Simulation summary

We ran harmonic transition-state theory on rev-vdW-DF2 on adsorbed COOH splitting into adsorbed CO and OH on θ-CuAl2(101) (Al/Cu-terminated) (remark: this method missed its lab check on barriers; the saddle is mainly another motion than the bond's breaking) and found that its decadic logarithm of the forward rate coefficient in s⁻¹ at 200 °C is 6.3, its decadic logarithm of the forward rate coefficient in s⁻¹ at 300 °C is 7.6, its decadic logarithm of the forward rate coefficient in s⁻¹ at 400 °C is 8.4 and its log10 of the reverse reaction rate per site in s⁻¹ at unit coverages and 300 °C is 2.6. We ran harmonic transition-state theory on optB88-vdW//rev-vdW-DF2 on the reaction Ni(dmap)2* → Ni(CH3N(CH3)CH2C(CH3)O)(dmap)* + H* on Al/Ni-terminated NiAl(110) precovered with 11.0 H per nm² (1.64 nm² cell, dmap: 1-dimethylamino-2-propoxide) (remark: the same calculation in rev-vdW-DF2 missed its lab check on clean surfaces' barriers; the saddle has no imaginary mode on a rigid slab; may be too fast, as any rise to the separated fragments isn't counted) and found that its decadic logarithm of the forward rate coefficient in s⁻¹ at 200 °C is -4.5, its decadic logarithm of the forward rate coefficient in s⁻¹ at 300 °C is -1.6 and its decadic logarithm of the forward rate coefficient in s⁻¹ at 400 °C is 0.4.